Simulation summary

first intermediate in HF-induced Ga–Sb bond rupture in water for a GaCl2(H2O)–SbH2 cluster representing GaSb, 3 further explicit waters, etchant at 1 mol/L, a path on which the metal first binds the new group; at this point: with the bond whole and a new group other than water on the metal by B3LYP-D4/C-PCM → Ga-Sb distance (bond to the leaving group) 2.630 Å, Ga-F distance (new bond) 1.897 Å, angle between the new bond and the bond to the leaving group 111 degrees
first intermediate in HF-induced Ga–Sb bond rupture in water for a Ga(OH)2(H2O)–SbH2 cluster representing GaSb, 3 further explicit waters, etchant at 1 mol/L, a path on which the metal first binds the new group; at this point: with the bond whole and a new group other than water on the metal by B3LYP-D4/C-PCM → Ga-Sb distance (bond to the leaving group) 2.620 Å, Ga-F distance (new bond) 1.849 Å, angle between the new bond and the bond to the leaving group 118 degrees